First-principles data

Within PBE, KAu2 in Fd-3m is found to have a total magnetic moment per atom of 0.00 μB/atom.
LaPtTe in P63/mmc was studied in r2SCAN+rVV10, where its total magnetic moment per atom equals 0.00 μB/atom.
K4SnSb2F14 in P-1 was studied in r2SCAN, where its total magnetic moment per atom equals 0.00 μB/atom.
BaCa₂P₂ in No. 139 was studied in r2SCAN, where its total magnetic moment per atom equals 0.00 μB/atom.
KBiO₂ in No. 15 was studied in HSE06, where its total magnetic moment per atom equals 0.00 μB/atom.
Within r2SCAN+rVV10, antiperovskite Pr3InN in Pm-3m (remark: 4f moments left out) is found to have a total magnetic moment per atom of 0.00 μB/atom.
CuZnF₄ in No. 14 was studied in r2SCAN, where its total magnetic moment per atom equals 0.00 μB/atom.
Within PBE, Sc₂Be₁₅Zn₂ in No. 166 is found to have a total magnetic moment per atom of 0.00 μB/atom.